Simulation summary

Formula  Case  Method  Remark  Result
4H-silicon carbide  B incorporated on the C sublattice adjacent to B incorporated on the C sublattice, in its lowest form at each charge  DD-r2SCAN  not checked against measurements  lowest principal value of the elastic dipole (positive if it expands the crystal) (charge 0) -6.2 eV; middle principal value of the elastic dipole (positive if it expands the crystal) (charge 0) 21.7 eV; highest principal value of the elastic dipole (positive if it expands the crystal) (charge 0) 23.0 eV
monoclinic hafnium oxide  In interstitial, in the lowest form on its migration path  r2SCAN  a rival form or path lies close; not checked against measurements  lowest principal value of the elastic dipole (positive if it expands the crystal) (charge +3, Fermi level at the valence band top) 6.1 eV; middle principal value of the elastic dipole (positive if it expands the crystal) (charge +3, Fermi level at the valence band top) 20.8 eV; highest principal value of the elastic dipole (positive if it expands the crystal) (charge +3, Fermi level at the valence band top) 29.4 eV